Computed values

At the r²SCAN level, Y4GaS2 (Cmcm) shows a largest local moment of 0.02 μB, a magnetization of 0.01 T and an abs((N_↑ − N_↓)/(N_↑ + N_↓)) at EF of 3 %.